Calculated properties

crystal & method & remark & activation barrier from the separately adsorbed reactants [eV] \\
\hline
step in which adsorbed CH2C(C)CH2O and adsorbed O react to give adsorbed CH2C(C)CHO and adsorbed OH on Ru(10-15) & r2SCAN+rVV10//rev-vdW-DF2 & the same calculation in rev-vdW-DF2 missed its lab check & 1.56 \\